Computed values

At the level of a mean-field microkinetic model on RPBE//rev-vdW-DF2 (worse than guessing on published processes), thermal ALD Ni on Ni(111), pulse sequence NiCl2 → O2 → H2 (doses: 10 Pa for 2 s then 100 Pa for 10 s then 100 Pa for 10 s, with 5 s purges) (remark: this model missed its lab check; growth may be false or begin too cold, as the functionals may put it too far downhill) shows a low-temperature edge of the ALD window for temperatures scanned from 50 to 400 °C of 100 °C and a maximum deposition temperature within the ALD window, scanned from 50 to 400 °C of 400 °C.

At the level of a mean-field microkinetic model on RPBE//rev-vdW-DF2 (worse than guessing on published processes), thermal ALD of Rh on Rh(100) from [RhCl(PF3)2]2, then H2 (doses: 10 Pa for 2 s then 100 Pa for 10 s, with 5 s purges) (remark: this model missed its lab check) shows a low-temperature edge of the ALD window for temperatures scanned from 50 to 400 °C of 50 °C and a maximum deposition temperature within the ALD window, scanned from 50 to 400 °C of 350 °C.